single rhodium adatom at the B-type step edge, with its triangular microfacet, on iridium (111) / r2SCAN+rVV10 (remark: this method missed its lab check on metal adatoms; the program warned about an electronic state) / adsorption energy at the step's foot, from the free atom (negative if bound) -5.574 eV